- Ca2PtAl (R3m): r2SCAN+rVV10 reflectance dip wavelength 510 nm, R_min at the reflectivity dip 49 %
- BaLaCuTe3 (Pnma): r2SCAN+rVV10 shifted to the HSE06 gap real part of the refractive index for E ∥ a at 589 nm 3.26, RI at 589 nm (along b) 3.23, refractive index n in the crystallographic c direction at λ = 589 nm 3.10
- BaPdPtBi₂ (P2₁/m): r2SCAN+rVV10 mean atomic volume 26.0 A^3/atom
- ScPdAg₂ (Pmmn): DFT-r2SCAN resistivity × MFP, worst axis 19.4 ×10⁻¹⁶ Ω m²